Computed values

r2SCAN meta-GGA gives a neutral O vacancy in Sr6BiAl(BO3)6 (space group R-3) (site 18f at 0.03 0.87 0.16, O-rich) a formation energy of 5.49 eV.
r2SCAN meta-GGA gives a neutral missing tantalum atom in KNaGdTaO5 (space group P4/nmm) (Ta-rich) a formation energy of 14.76 eV.
r2SCAN meta-GGA gives a neutral missing arsenic atom in NaMgAs (space group P4/nmm) (As-rich) a formation energy of 3.96 eV.
r2SCAN meta-GGA gives a neutral Y vacancy in Y3ScO6 (space group R-3) (Y-rich) a formation energy of 13.91 eV.
r2SCAN meta-GGA gives a neutral missing silicon atom in CaRh2Si2 (space group I4/mmm) (Si-rich) a formation energy of 3.33 eV.
r2SCAN+rVV10 gives a neutral Sb vacancy in GaAlSb2 (space group P-4m2) (Sb-rich) a formation energy of 3.66 eV.
r2SCAN meta-GGA predicts that a neutral missing vanadium atom in V3Ni20B6 (space group Fm-3m) (site 4a at 0 0 0, V-rich) has a formation energy of 2.15 eV.
r2SCAN+rVV10 gives a neutral Bi vacancy in Sr6Bi3O2 (space group I4/mmm) (site 4e at 0 0 0.18, Bi-rich) a formation energy of 0.94 eV.